| formula | space group | system | theory | V_cryst (AIMD, 573 K) [Å³/atom] |
|---|---|---|---|---|
| Ti3Ta2WO14 | P21/m, #11 | temperature: 573, phases: crystal | r2SCAN+rVV10 | 12.46 |